{"compound": "Ir3W", "space_group": "Pm-3m", "method": "HISS", "softest optical mode frequency at q = 0 (negative if unstable) [cm-1]": 103.8}
{"compound": "GeRu2Ta", "space_group": "Fm-3m", "method": "TM", "calculated energy gap [eV]": 0.0}
{"compound": "AlI6K2Tl", "space_group": "R3", "method": "PBEsol", "Voigt–Reuss–Hill shear modulus [GPa]": 4.37, "polycrystalline Young's modulus (Hill) [GPa]": 11.83, "C11 [GPa]": 24.70, "C12 [GPa]": 14.99, "C13 [GPa]": 11.80}
{"compound": "LaO3Sb", "space_group": "R3m", "method": "vdW-DF-cx", "average electron effective mass [m_0]": 0.88}
{"compound": "YZn2Al3", "space_group": "P6/mmm", "method": "PBEsol", "volume per atom [Å^3/atom]": 18}
{"compound": "CuRuVZn", "space_group": "F-43m", "method": "PBEsol", "heat of formation [eV/atom]": 0.0}
{"compound": "rhombohedral aluminum fluoride", "method": "PBEsol", "frequency of the highest optical mode at Γ in the computed cell [cm-1]": 694.2}
{"compound": "CsLiO4Os", "space_group": "I-4", "method": "PBEsol", "remark": "doubtful", "average high-frequency dielectric constant": 2.981, "isotropically averaged refractive index n(λ → ∞)": 1.727}
{"compound": "Cs2LiInF6", "space_group": "P-3m1", "system": "+2.25% shear strain between [11-20] and [0001]", "method": "PET-OMAD-S (machine-learned potential)", "remark": "without LO-TO splitting", "top zone-centre optical mode [cm-1]": 503}
{"compound": "BaSrAuZn", "space_group": "R3m", "method": "HSE12+SOC", "DOS within ~0.2 eV of EF [states/eV per atom]": 0.689, "mean carrier speed at the Fermi energy [10⁵ m/s]": 4.699}
{"compound": "Ga2AlAsSb2", "space_group": "P3m1", "system": "+1.5% uniaxial strain along [0001]", "method": "r2SCAN", "volume per atom [Å^3/atom]": 27}
{"compound": "SrNbNO2", "space_group": "I4cm", "system": "-0.5% uniaxial strain along [110]", "method": "PBEsol", "volume per atom [Å^3/atom]": 13}
{"compound": "BaCd2P2", "space_group": "I4/mmm", "method": "HSE06", "ρ_calc [g cm⁻³]": 5.649, "mean nearest-neighbor separation [Å]": 2.860, "unit-cell edge length a [Å]": 4.269, "lattice parameter c [Å]": 13.68, "mean distance between the cadmium site and the 4 closest atoms [Å]": 2.700}
{"compound": "CdP3SbSn2Zn", "space_group": "P1", "system": "8 GPa", "method": "PBEsol", "calculated minimum vertical band gap [eV]": 0.527}
{"compound": "AlAsIn3Sb3", "space_group": "Pmm2", "method": "HSE06", "calculated energy gap [eV]": 0.5}
{"compound": "Al3CoCuNi", "space_group": "P3m1", "method": "r2SCAN+rVV10", "volume per atom [Å^3/atom]": 12}